* AgZnF6 (R-3): r2SCAN mean electron effective mass 3.30 electron masses
* C₁₅H₁₂CrN₂O₂S₂ (P1̄, triclinic): r2SCAN+rVV10 mean electron effective mass 7.20 electron masses
* CsAcVS4 (P21/m): r2SCAN+rVV10 mean electron effective mass 43.00 electron masses
* Na₂SrThS₄ (P2/m, monoclinic): r2SCAN+rVV10 mean electron effective mass 0.88 electron masses
* YZnCl5 (C2/c): r2SCAN+rVV10 mean electron effective mass 1.10 electron masses
* Sr2ZnP2 (Cmc21): r2SCAN+rVV10 mean electron effective mass 0.37 electron masses
* FrBeF3 (Pnma): r2SCAN mean electron effective mass 0.46 electron masses
* Rb₂MoSe₄ (Pnma, orthorhombic): r2SCAN+rVV10 mean electron effective mass 0.98 electron masses